{"compound": "diamond-cubic Ge", "system": "point defect Au_Ge, at the measured lattice, charge -1, atom: Ge with 3 Ge at 2.41 to 2.47 Å and 1 Au at 2.45 Å, 2.5 Å from the defect", "method": "PBEsol ΔSCF on r²SCAN geometries", "remark": "such values missed their lab check; the ground state's spin is unsure; one k-point can split like atoms by about 0.3 eV; less sure, as charge may have moved towards the hole", "Ge 2p core-level shift relative to the perfect crystal [eV]": -0.41}
{"compound": "fully strained Si0.5Ge0.5 on Si(001)", "system": "Ge atom (bonded to 4 Si at 2.40 to 2.60 Å; 2.2 Å from the defect's centre; 0.9 Å into the Si0.5Ge0.5 from the interface) at a Si vacancy (charge -2; 2.1 Å into the Si0.5Ge0.5 from the interface) in a stack", "method": "HSE06 ΔSCF", "remark": "atoms' shifts narrowly missed their lab check; one small model of the interface", "Ge 2p core-level shift (CLS) referenced to the same atom in the defect-free cell [eV]": -0.85}